compound, symmetry, theory, bulk modulus [GPa]
Sr2PdGe2, C2/m, r²SCAN, 50